{"formula": "Si: silicon with 4 Si added, in charge state +2, structure f077d5", "xc": "DFT-r2SCAN", "ΔE vs. initial structure [eV]": -0.73}